Computed values

r2SCAN run on HgTl2PbBr4 (space group #12), -2.25% biaxial strain in the (010) plane, other dimensions held finished: energy relative to the unstrained structure = 4.592 meV/atom, mean biaxial stress (tension positive) = -1.016 GPa
r2SCAN run on Nb (space group #166) finished: product of resistivity and electron mean free path in the ab plane = 4.032 10⁻¹⁶ Ω m², ρλ along the c-axis = 3.786 10⁻¹⁶ Ω m²